First-principles data

Q: What does r²SCAN+rVV10 give for Fm-3m ZrO2(110) on Amm2 BaTiO3(010)?
A: The interface separation energy is 1.72 J m-2, the shortest film–substrate distance is 1.86 Å and the interfacial dipole is 0.247 eV.

Q: What does r²SCAN+rVV10 give for Pnma SrGd2O4(001) on F-43m SiGe(110)?
A: The interface separation energy is 1.47 J m-2, the shortest film–substrate distance is 1.71 Å and the interfacial dipole is -1.96 eV.

Task: estimate the r²SCAN+rVV10 result for a film of Ni3N(11-21) on In4Sn3O12(100), coincidence cell 2 (remark: this method failed a lab check: work of separation).
Answer: interface separation energy 1.85 J m-2

Q: What does r²SCAN+rVV10 give for a film of SrF2(111) on BaSnO3(100), coincidence cell 3?
A: The interface separation energy is 0.747 J m-2, the shortest film–substrate distance is 2.10 Å and the interfacial dipole is -0.291 eV.

Task: estimate the r²SCAN+rVV10 result for a film of ZnCl2(010) on CdTe(110).
Answer: interface separation energy 0.441 J m-2, shortest film–substrate distance 2.56 Å and interfacial dipole 1.14 eV

Task: estimate the r²SCAN+rVV10 result for a film of WC(10-11) on hexagonal Co(10-11), coincidence cell 2.
Answer: interface separation energy 4.63 J m-2, shortest film–substrate distance 2.09 Å and Φ(WC) − Φ(Co) -0.682 eV

Task: estimate the r²SCAN+rVV10 result for a film of hexagonal GaN(11-20) on Y2MoO6(100).
Answer: interface separation energy 1.16 J m-2, shortest film–substrate distance 1.94 Å and interfacial dipole 0.368 eV

Q: What does r²SCAN+rVV10 give for a film of PdCoO2(0001) on Cu(111)?
A: The interface separation energy is 4.24 J m-2, the shortest film–substrate distance is 2.37 Å and the Φ(PdCoO2) − Φ(Cu) is -0.494 eV.

Task: estimate the r²SCAN+rVV10 result for a film of Au(111) on Mg3Nb6O11(0001) (remark: this method failed a lab check: work of separation).
Answer: interface separation energy 1.60 J m-2

Task: estimate the r²SCAN+rVV10 result for a film of Al(100) on ferroelectric orthorhombic HfO2(100), coincidence cell 2 (remark: this method failed a lab check: work of separation).
Answer: interface separation energy 1.11 J m-2

Task: estimate the r²SCAN+rVV10 result for a film of V(110) on PbI2(0001) [4H polytype] (remark: this method failed a lab check: work of separation).
Answer: interface separation energy 1.36 J m-2

Q: What does r²SCAN+rVV10 give for a film of Ir(100) on BaWO4(112), coincidence cell 4 (remark: this method failed a lab check: work of separation)?
A: The interface separation energy is 1.21 J m-2.

Q: What does r²SCAN+rVV10 give for a film of Cu3PSe4(010) on ZnSb(001)?
A: The interface separation energy is 0.655 J m-2, the shortest film–substrate distance is 2.55 Å and the interfacial dipole is -0.0902 eV.

Task: estimate the r²SCAN+rVV10 result for a film of Cu2GeTe3(010) on AlSb(100), coincidence cell 2 (remark: this method failed a lab check: work of separation).
Answer: interface separation energy 0.601 J m-2

Q: What does r²SCAN+rVV10 give for Pnma NdGaO3(110) on C2/c Nb2O5(100)?
A: The interface separation energy is 1.77 J m-2, the shortest film–substrate distance is 2.09 Å and the interfacial dipole is -1.79 eV.

Q: What does r²SCAN+rVV10 give for a film of NaI(100) on BaHBr(001)?
A: The interface separation energy is 0.463 J m-2, the shortest film–substrate distance is 2.87 Å and the interfacial dipole is -0.709 eV.